Simulation summary

| Formula | Case | Theory | Remark | Mean C-W bond length to the surface [angstrom] | Mean O-W bond length to the surface [angstrom] | Average Bader partial charge of the largest surface-bound fragment of a molecule [e] | Change in surface dipole moment per simulation cell from the uninhibited surface (positive when its positive end faces outward) [e Å] |
|---|---|---|---|---|---|---|---|
| pristine W(110) | inhibitor layer of butanoic acid (bound by nPrCOOH → C4H7O* + O* + ½ H2), supercell area 1.48 nm², surface density 0.7 molecules per nm² | r2SCAN+rVV10 | the first product reacted further | 2.36 | 2.13 | -1.24 | 0.32 |